Simulation summary

Compound & Case & Theory & Remark & Core-level In 3d binding-energy shift (relative to its element's mean in the defect-free film) [eV] \\
\hline
a-InGaZnO$_4$ at a low density of 5.24 g/cm³ & In atom (with a share of the trapped electrons; neighbours O at 2.09, 2.19, 2.21 and 2.57 Å; nearest metal In at 2.74 Å; 1.56 Å from the defect) at an O vacancy holding one H (charge -1; as H on metal; the missing O was bonded to 2 In and 1 Ga; nearest metals In at 1.6 Å, In at 2.0 Å, In at 2.9 Å, In at 3.5 Å and Ga at 3.5 Å) & r2SCAN ΔSCF & not checked against measurements; a learned potential made the glass; metals trap two of the electrons, and in HSE06 such forms are almost never as stable as charge +1; without the cell's charged background, about 0.2 eV higher per unit of positive charge & -0.24 \\